DFT results

r2SCAN gives tetragonal LaRhIn5 (P4/mmm) an electronic density of states at the Fermi level N(EF) of 0.33 per eV per atom.

r2SCAN predicts that orthorhombic TiRhSi (Pnma) has an electronic density of states at the Fermi level N(EF) of 0.84 per eV per atom.

r2SCAN gives tetragonal LaRh2Ga2 (P4/nmm) an electronic density of states at the Fermi level N(EF) of 0.46 per eV per atom.

r2SCAN gives monoclinic Zr4NSe5 (C2/m) an electronic density of states at the Fermi level N(EF) of 0.31 per eV per atom.

r2SCAN+rVV10 gives Nd2Te5 (Cmcm) an electronic density of states at the Fermi level N(EF) of 0.16 per eV per atom.

r2SCAN+rVV10 gives Na6TlSb4 (C2/c) an electronic density of states at the Fermi level N(EF) of 0.062 per eV per atom.

r2SCAN predicts that tetragonal Ta5W4Fe (P4/mmm) has an electronic density of states at the Fermi level N(EF) of 0.58 per eV per atom.

r2SCAN gives tetragonal CaPt2SnSi (P4/nmm) an electronic density of states at the Fermi level N(EF) of 0.40 per eV per atom.